According to DFT-PBE, Nd2Mn3Al9 (space group Cmcm) has an E$_{form}$ of -0.3 eV per atom.
At the PBE+D3 level, beta-K$_{2}$CO$_{3}$ (+1.5% uniaxial strain along [010]) (remark: doubtful) shows a m$_{h}$* (harmonic average over directions) of 4.500 m₀.
According to rigid-ion Morse (force field), Ba$_{2}$TiSnO$_{6}$ (space group P4/mmm) (-0.75% biaxial strain in the (110) plane) has an atomic volume of 13 Å³/atom.
At the MACE-MPA-0 (machine-learned potential) level, MgCd2Zn2Te5 (space group R3m) shows a K$_{0}$ of 38 GPa.
According to WC, ZrLi (space group Pm-3m) (on the lattice of ZrRu) has a D(E) averaged from about 0.2 eV below to about 0.2 eV above E$_{F}$ of 0.999 states/eV per atom and a ⟨v$_{F}$⟩ of 3.384 10⁵ m/s.
According to PET-OMat-S (machine-learned potential), AgGd2Ge2 (space group P4/mbm) has an atomic volume of 23 Å³/atom.
At the DFT-r2SCAN level, BeZn$_{3}$Te$_{4}$ (space group P3m1) (+5.4% shear strain between [1-100] and [0001]) (remark: without LO-TO splitting) shows a top zone-centre optical mode of 460 cm-1.
At the HSE06@PBE level, InBAlN$_{3}$ (space group P3m1) shows a computed energy gap of 1.4 eV.